DFT results

MoSi₂ (space group I4/mmm), vacancy-mediated Cd diffusion, on Si's site, paired with a vacancy of Si / PBEsol on r2SCAN geometries (remark: not checked against measurements; may not be converged with the cell's size) / vacancy–solute binding energy, positive for attraction -0.06 eV
NiSi₂ (space group Fm-3m), vacancy-mediated Na diffusion, on Si's site, paired with a vacancy of Si / PBEsol on r2SCAN geometries (remark: not checked against measurements) / vacancy–solute binding energy, positive for attraction 0.07 eV
Mo₃Al (space group Pm-3n), vacancy-mediated Co diffusion, on Mo's site, paired with a vacancy of Mo / PBEsol on r2SCAN geometries (remark: not checked against measurements) / vacancy–solute binding energy, positive for attraction 0.43 eV
Mo₂C (space group Pbcn), vacancy-mediated Mg diffusion, on Mo's site, paired with a vacancy of Mo, axes a < c < b / optB86b-vdW on r2SCAN geometries (remark: not checked against measurements) / vacancy–solute binding energy, positive for attraction 0.24 eV
Ti₂AlN (space group P6₃/mmc), vacancy-mediated Nb diffusion, on Al's site, paired with a vacancy of Al / RPBE on r2SCAN geometries (remark: not checked against measurements) / vacancy–solute binding energy, positive for attraction 0.02 eV
VN (space group P-6m2), vacancy-mediated Ag diffusion, on N's site, paired with a vacancy of N / PBEsol on r2SCAN geometries (remark: not checked against measurements; the host rearranges differently round the pair and the lone vacancy) / vacancy–solute binding energy, positive for attraction 0.97 eV
Ti₂N (space group P4₂/mnm), vacancy-mediated Ga diffusion, on Ti's site, paired with a vacancy of Ti / RPBE on r2SCAN geometries (remark: not checked against measurements; the host rearranges differently round the pair and the lone vacancy) / vacancy–solute binding energy, positive for attraction 0.43 eV
Ru2Al3 (space group I4/mmm), Ta migration by the vacancy mechanism, on Al's site, paired with a vacancy of Al / optB86b-vdW on r2SCAN geometries (remark: not checked against measurements; a lower, disordered structure isn't counted) / vacancy–solute binding energy, positive for attraction 0.08 eV
Pd₂Si (space group P-62m), vacancy-mediated Fe diffusion, on Pd's site, paired with a vacancy of Pd / PBEsol on r2SCAN geometries (remark: not checked against measurements) / vacancy–solute binding energy, positive for attraction 0.06 eV
ZrB₂ (space group P6/mmm), vacancy-mediated Ge diffusion, on Zr's site, paired with a vacancy of Zr / RPBE on r2SCAN geometries (remark: not checked against measurements; may not be converged with the cell's size) / vacancy–solute binding energy, positive for attraction 0.54 eV
Ti₂CN (space group I4₁/amd), diffusion of Ti-site Os via Ti vacancies, an ordered alloy / RPBE on r2SCAN geometries (remark: not checked against measurements) / vacancy–solute binding energy, positive for attraction 0.42 eV
IrAl (space group Pm-3m), vacancy-mediated Hf diffusion, starting from Hf on Ir's site and a vacancy of Ir, whose lowest pair has Hf moved to Al's site / r2SCAN (remark: not checked against measurements; the ideal crystal is unstable in this method; may not be converged with the cell's size; the host rearranges differently round the pair and the lone vacancy) / vacancy–solute binding energy, positive for attraction 0.60 eV
IrSi (space group Pnma), Pt migration by the vacancy mechanism, on Ir's site, paired with a vacancy of Ir, axes b < a < c / r2SCAN (remark: not checked against measurements) / vacancy–solute binding energy, positive for attraction 0.03 eV
OsAl (space group Pm-3m), vacancy-mediated Ru diffusion, on Os's site, paired with a vacancy of Os / r2SCAN (remark: not checked against measurements) / vacancy–solute binding energy, positive for attraction 0.04 eV
RuTi (space group Pm-3m), vacancy-mediated K diffusion, on Ti's site, paired with a vacancy of Ti / optB86b-vdW on r2SCAN geometries (remark: not checked against measurements; may not be converged with the cell's size) / vacancy–solute binding energy, positive for attraction -0.01 eV
PtAl₂ (space group Fm-3m), vacancy-mediated Sn diffusion, on Al's site, paired with a vacancy of Al / optB86b-vdW on r2SCAN geometries (remark: not checked against measurements) / vacancy–solute binding energy, positive for attraction 0.24 eV